r2SCAN run on BaTiO3 (BTO) (space group P4mm, no. 99), tetragonal perovskite, [111] uniaxial tensile stress, remaining stresses relaxed to zero (remark: in r2SCAN the structure is unstable, or nearly so, even before it's strained; the structure may change to another form before the highest stress) finished: transverse strain (perpendicular to the load and to [1-10], at 15% tensile strain) = -4.9 %, transverse strain (perpendicular to the load and to [1-10], at 17.5% tensile strain) = -5.7 %
r2SCAN run on TiN (titanium mononitride) (space group Fm-3m, no. 225), ordered substitutional alloy with Hf occupying 1/8 of the Ti sites, neutral Ti7HfN8 cell of symmetry Fm-3m, in tension along [100], other stresses relaxed finished: transverse strain (perpendicular to the load and to [010], at 1% tensile strain) = -0.2 %, transverse strain (perpendicular to the load and to [010], at 2.5% tensile strain) = -0.4 %, transverse strain (perpendicular to the load and to [010], at 5% tensile strain) = -0.8 %, transverse strain (perpendicular to the load and to [010], at 7.5% tensile strain) = -1.1 %, transverse strain (perpendicular to the load and to [010], at 10% tensile strain) = -1.4 %, transverse strain (perpendicular to the load and to [010], at 12.5% tensile strain) = -1.8 %
r2SCAN run on Ru (space group P63/mmc), ordered alloy with Ca on 1 of 16 Ru sites, neutral Ru15Ca cell of symmetry P-6m2, in tension along [0001], other stresses relaxed (remark: run without spin, though a magnetic state lies lower at the highest stress) finished: transverse strain (perpendicular to the load and to [2-1-10], at 15% tensile strain) = -2.8 %, transverse strain (perpendicular to the load and to [2-1-10], at 17.5% tensile strain) = -3.2 %, transverse strain (perpendicular to the load and to [2-1-10], at 20% tensile strain) = -3.6 %
r2SCAN run on W (tungsten) (space group Im-3m, no. 229), ordered substitutional alloy with Ir occupying 1/16 of the W sites, W15Ir cell in Pm-3m, no net charge, uniaxial-stress tension in [100], other stress components zero finished: transverse strain (perpendicular to the load and to [010], at 15% tensile strain) = -4.9 %
r2SCAN run on TiAl (titanium aluminide) (space group P4/mmm, no. 123), L1₀, compressive loading along [110], remaining stress components relaxed to zero (remark: past the first instability in r2SCAN) finished: transverse strain (perpendicular to the load and to [001], at 14% compressive strain) = 1.1 %, transverse strain (perpendicular to the load and to [001], at 16% compressive strain) = 1.3 %, transverse strain (perpendicular to the load and to [001], at 18% compressive strain) = 1.6 %, transverse strain (perpendicular to the load and to [001], at 20% compressive strain) = 1.7 %, transverse strain (perpendicular to the load and to [001], at 22% compressive strain) = 2.0 %, transverse strain (perpendicular to the load and to [001], at 24% compressive strain) = 2.5 %
r2SCAN run on Si2N2O (disilicon dinitride oxide) (space group Cmc21, no. 36), sinoite structure (lattice parameters c < b < a), tension along [100] under uniaxial stress (remark: past the first instability in r2SCAN) finished: transverse strain (along [010], at 30% tensile strain) = -10.1 %, transverse strain (along [010], at 31.7% tensile strain) = -11.1 %, transverse strain (along [010], at 32.5% tensile strain) = -12.1 %, transverse strain (along [010], at 33.1% tensile strain) = -13.1 %
r2SCAN run on Cu (space group Fm-3m), ordered alloy with As on 1 of 16 Cu sites, neutral Cu15As cell of symmetry Im-3m, in tension along [110], other stresses relaxed finished: transverse strain (perpendicular to the load and to [001], at 10% tensile strain) = 2.4 %
r2SCAN run on ZrAl3 (space group I4/mmm), D023 structure, in tension along [110], other stresses relaxed finished: transverse strain (along [001], at 15% tensile strain) = -3.6 %, transverse strain (along [001], at 17.5% tensile strain) = -4.4 %, transverse strain (along [001], at 20% tensile strain) = -5.6 %
r2SCAN run on ZrO2 (space group P42/nmc), tetragonal structure, in tension along [100], other stresses relaxed (remark: past the first instability in r2SCAN) finished: transverse strain (along [010], at 2.5% tensile strain) = -1.4 %, transverse strain (along [010], at 5% tensile strain) = -2.7 %, transverse strain (along [010], at 7.5% tensile strain) = -4.0 %, transverse strain (along [010], at 10% tensile strain) = -5.0 %, transverse strain (along [010], at 12.5% tensile strain) = -6.1 %, transverse strain (along [010], at 15% tensile strain) = -7.1 %
r2SCAN run on ZnO (space group P63mc), wurtzite structure, under a constant hydrostatic pressure of 4 GPa, in tension along [2-1-10], other stresses relaxed, stress and strain counted from the hydrostatic state finished: transverse strain (along [0001], at 1% tensile strain) = -0.3 %, transverse strain (along [0001], at 2.5% tensile strain) = -0.7 %, transverse strain (along [0001], at 5% tensile strain) = -1.6 %, transverse strain (along [0001], at 7.5% tensile strain) = -2.5 %, transverse strain (along [0001], at 10% tensile strain) = -3.4 %, transverse strain (along [0001], at 12.5% tensile strain) = -4.6 %
r2SCAN run on Si3N4 (space group P31c), α-Si3N4-type structure, in tension along [10-10], other stresses relaxed finished: transverse strain (along [1-210], at 1% tensile strain) = -0.3 %, transverse strain (along [1-210], at 2.5% tensile strain) = -0.7 %, transverse strain (along [1-210], at 5% tensile strain) = -1.3 %, transverse strain (along [1-210], at 7.5% tensile strain) = -1.8 %, transverse strain (along [1-210], at 10% tensile strain) = -2.3 %, transverse strain (along [1-210], at 12.5% tensile strain) = -2.7 %
r2SCAN run on Au (gold) (space group Fm-3m, no. 225), under [100] uniaxial tensile stress (remark: past the first instability in r2SCAN) finished: transverse strain (perpendicular to the load and to [010], at 7.5% tensile strain) = -3.0 %
r2SCAN run on GaAs (space group F-43m), ordered alloy with Te on 1 of 8 As sites, neutral Ga8As7Te cell of symmetry F-43m, in tension along [111], other stresses relaxed finished: transverse strain (perpendicular to the load and to [1-10], at 15% tensile strain) = -2.2 %, transverse strain (perpendicular to the load and to [1-10], at 16.2% tensile strain) = -2.3 %, transverse strain (perpendicular to the load and to [1-10], at 17.5% tensile strain) = -2.2 %
r2SCAN run on NaCl (space group Fm-3m), in tension along [110], other stresses relaxed (remark: past the first instability in r2SCAN) finished: transverse strain (perpendicular to the load and to [001], at 28.7% tensile strain) = -3.9 %, transverse strain (perpendicular to the load and to [001], at 30% tensile strain) = -3.8 %, transverse strain (perpendicular to the load and to [001], at 32.5% tensile strain) = -3.4 %, transverse strain (perpendicular to the load and to [001], at 35% tensile strain) = -3.1 %, transverse strain (perpendicular to the load and to [001], at 37.5% tensile strain) = -2.6 %
r2SCAN run on Ti5Si3 (pentatitanium trisilicide) (space group P63/mcm, no. 193), Mn5Si3-type crystal, [2-1-10] tensile test, cell otherwise free to relax (remark: run without spin, though a magnetic state lies lower at the highest stress) finished: transverse strain (along [0001], at 15% tensile strain) = -1.3 %, transverse strain (along [0001], at 17.5% tensile strain) = -1.5 %, transverse strain (along [0001], at 20% tensile strain) = -1.5 %, transverse strain (along [0001], at 22.5% tensile strain) = -1.4 %
r2SCAN run on Sn (tin) (space group I41/amd, no. 141), β-Sn structure, uniaxial tension along [001], other stress components relaxed (remark: past the first instability in r2SCAN) finished: transverse strain (along [100], at 5% tensile strain) = -1.2 %, transverse strain (along [100], at 7.5% tensile strain) = -1.9 %, transverse strain (along [100], at 10% tensile strain) = -2.4 %, transverse strain (along [100], at 12.5% tensile strain) = -2.9 %, transverse strain (along [100], at 15% tensile strain) = -3.5 %, transverse strain (along [100], at 17.5% tensile strain) = -4.0 %